DFT results

compound, case, method, remark, "ionisation energy minus that of the adsorbate-free film (taken from the bulk valence band edge, mean of both sides) [eV]"
unsupported 4-cation-layer (011) slab cleaved from ferroelectric o-HfO2 (Pca21), "polar axis c, with 3 H2O taken up on each face and 1 × (H⁺ taken off on the positive face and H⁺ added on the negative face) per 37 Å² cell", r²SCAN+rVV10, not checked against measurements; the bare film is only metastable; some molecules are loosely bound and turn easily; sensitive to the arrangement of H, 0.05